Simulation summary

When the yttrium scandium zirconium nitride Y₂ScZrN₄ [P2/m, #10] is calculated with DFT-r2SCAN (remark: metallic, and in good metals electrons carry most of the heat), the bulk over shear modulus is 1.35, the longitudinal sound speed is 8.28 km/s, the transverse sound speed is 5.05 km/s, the mean sound speed is 5.58 km/s, the Debye temperature is 706 K and the minimum lattice thermal conductivity is 1.8 W/(m K).
We ran r2SCAN+rVV10 on C₁₀H₁₅Br₂N₃Zn [P1̄, #2] and found that its energy above hull is 160 meV/atom, its cohesive energy is 4.42 eV/atom and its density is 2.04 g/cm³.
When the barium scandium uranium oxide Ba₄Sc₃UO₁₂ [Im3̄m, #229] is calculated with DFT-r2SCAN, the formation energy is -3.4 eV/atom.
When RbKCO₃ [C2/c, #15] is calculated with DFT-r2SCAN, the field gradient Vzz (Rb) is 6.98 ×10²¹ V/m², the field gradient's asymmetry (Rb) is 0.10, the quadrupole coupling size (Rb) is 22.5 MHz, the highest NQR line (Rb) is 11.3 MHz, the field gradient Vzz (K) is 0.62 ×10²¹ V/m² and the field gradient's asymmetry (K) is 0.52.
When the sodium barium tantalum oxide Na₂BaTa₂O₇ [I4/mmm, #139] is calculated with r2SCAN shifted to the HSE06 gap, the refractive index at 589 nm (across c) is 1.99 and the refractive index at 589 nm (along c) is 2.04.
When the Sc-Pd-Al compound Sc₅Pd₆Al [Immm, #71] is calculated with DFT-r2SCAN, the formation energy is -0.9 eV/atom.
We ran DFT-r2SCAN on Ta4MnNi [I422] and found that its volume is 16 Å³/atom.
We ran r2SCAN + SOC on the silver palladium indium oxide AgPdInO₄ [Imma, #74] and found that its valence spin splitting is 0.00 meV, its valence spin splitting coefficient α is 0.00 eV Å, its conduction spin splitting is 0.00 meV and its conduction spin splitting coefficient α is 0.00 eV Å.
When Ho₂CF₂ [P3̄m1, #164] is calculated with DFT-r2SCAN, the mean electron effective mass is 0.54 m_e.
When the rubidium americium oxide Rb₆AmO₆ [R3̄, #148] is calculated with DFT-r2SCAN, the other spins edge below the valence band top is 0.95 eV and the other spins edge above the conduction band bottom is 1.36 eV.
We ran DFT-HSE06 on Ba2MnAlS5 [Cmc21] and found that its calculated least direct gap is 0.78 eV.
We ran r2SCAN + SOC on Zn₂TeSe [P3m1, #156] and found that its valence spin splitting is 0.00 meV, its conduction spin splitting is 0.00 meV and its conduction spin splitting coefficient α is 0.09 eV Å.